Calculated properties

Formula	Symmetry	System	Method	Unit-cell parameter a [angstrom]	c-axis lattice parameter [angstrom]	Average bond length at the dopant site (6 nearest neighbors) [angstrom]	Volume change per atom [%]
rhombohedral MnS	#166	manganese-site iron, 1-in-14 replacement	PBEsol	3.559	8.664	2.462	-1.210